Simulation summary

We ran r2SCAN meta-GGA on monoclinic Ba5SrO6 in C2/m, monoclinic (remark: without LO-TO splitting) and found that its top zone-centre optical mode is 395 cm^-1.